CrV7O12 (R3, No. 146) / r2SCAN / volume: 9.9 Å3/atom